{"formula": "CrFeGe2", "sg": "P21", "xc": "r²SCAN", "shear modulus [GPa]": 83.5, "Young's modulus [GPa]": 211, "Poisson ratio": 0.26, "density [g/cm³]": 7.81, "hydrostatic bulk modulus [GPa]": 148, "universal anisotropy index": 0.03}